r2SCAN + T-matrix run on 3C-SiC (F-43m), V on C's site, charge +3, V relaxed off the site, like an interstitial beside a vacancy (remark: not checked against measurements; the defect's scattering is probably a little low; a weak resonance can come from the cell's size) finished: resonance frequency for phonon scattering = 4.5 THz